DFT results

rhombohedral TaMoS4 [R3m] by vdW-DF3-opt1 => electronic density of states near the Fermi level (within about 0.4 eV) 0.348 states/eV per atom
β-Mn-type Pd3Ag2S(001) slab, slab thickness = 3.6 Å by PBEsol => surface formation energy 1.21 J/m2
NaBC [P63/mmc], (11-20) surface, 4.2 Å film by PBEsol => ionization potential (IP) 3.30 eV
hexagonal ordered Sn0.5Ge0.5(10-10) slab [P63mc], 7.5 Å thick hydrogen-passivated film by HSE12s (remark: doubtful: this k-mesh is coarse for a metal) => E_vac − E_CBM 3.54 eV
orthorhombic Ba2Sr3Pd [Immm] by rMS-RPBEl (remark: doubtful: it includes the strain energy of another functional's geometry) => E_f -0.19 eV atom⁻¹
trigonal CdAt2 [P-3m1], 2D sheet, number of layers: 1 by HSE06+D3 => calculated minimum vertical band gap 2.846 eV
monoclinic ordered Ba0.2Ca0.8Se [C2/m] by PBEsol => calculated VBM–CBM gap 1.81 eV
hexagonal Ti2Cu3Si(10-10) slab [P63/mmc], slab thickness = 12.6 Å by HSEsol => electron work function 3.86 eV